Calculated properties

According to r²SCAN, an O vacancy with added 2 H near the interface of SiO2 on the polar faces of GaN (1.4 Å into the amorphous SiO2 from interface 2, the N face, (000-1), of GaN against SiO2) (remark: one site in one model; not checked against measurements) has a binding energy (positive if bound) relative to 2 separate atoms of interstitial H 3.9 Å into the amorphous SiO2 (Fermi level at the CBM of GaN) of 0.32 eV.